Formula, Space group, System, Method, Remark, Result
zinc-blende indium phosphide, F-43m, "vacant phosphorus site paired with indium-site tin, charge 0, atom: Sn with 3 P at 2.60 to 2.64 Å, part of the defect", DFT-r2SCAN, the vacancy's electrons may be shared out unevenly, Bader charge of Sn (ground state) 0.60 e
pristine copper (111) substrate, -, "Sn atom (bonded to 4 F) of intact adsorbed SnF4, coverage 1.14 per nm²", r2SCAN on r2SCAN+rVV10 geometries, "partly dissociated, with a bond stretched by over 18%", "Bader charge of Sn (ground state) 1.54 e; Bader charge of Sn (with the core hole, counting its charge) 1.88 e; adsorbate's gain of Bader electrons with the core hole (which overstates the charge transfer) 0.57"
hydroxylated wz-ZnO(0001) (5.6 μ-OH nm⁻²), -, "Sn atom (in I3Sn; bonded to 3 I, and to 2 O of the surface) of the adsorbed product of the step O-H* + SnI4 → O-SnI3* + HI, coverage 0.92 per nm²", r2SCAN on r2SCAN+rVV10 geometries, the slab has an unscreened polarization field; the product may have lower forms, Bader charge of Sn (ground state) 1.83 e
titanium disilicide (TiSi2), Fddd, "single additional Sn atom, having taken the site of one Si, which it pushed off", DFT-r2SCAN, -, Bader charge of Sn -0.29 e; magnetic moment of Sn 0 μB; relaxation volume 28.1 Å³; shortest Sn-Ti distance 2.65 Å; shortest Sn-Si distance 2.65 Å
niobium disilicide (NbSi2), P6222, "tin diffusing by the vacancy mechanism, on Si's site, paired with a vacancy of Si", DFT-r2SCAN, -, Bader charge of Sn (in the lowest state) -0.11 e; magnetic moment of Sn (in the lowest state) 0 μB; relaxation volume (in the lowest state) 7.5 Å³; shortest Sn-Nb distance (in the lowest state) 2.67 Å; shortest Sn-Si distance (in the lowest state) 2.71 Å